Calculated properties

TaVPd6 (P4/mmm), Nb substituting for Ta, 1 in 4; PET-OMat-S (machine-learned potential); energy of substitution: 0.33 eV
Cd3AsI3 (Pm), Zn substituting for Cd (site 3 of 3), 1 in 12; HSE; calculated largest spacing between adjacent energy levels near the Fermi level: 1.878 eV; calculated ε(lowest unoccupied) − ε(highest occupied): 1.878 eV
MgHfTi2C (P4/mmm); DFT-LDA; electronic density of states near the Fermi level (within about 0.4 eV): 0.656 states/eV per atom
La2CrO6 (C2/c), fluorine incorporated on the oxygen sublattice (FO) (site 3 of 3), site fraction 1/24; r²SCAN; total spin magnetic moment of the cell: 1 μB; maximum spin magnetic moment on a single atom: 0.787 μB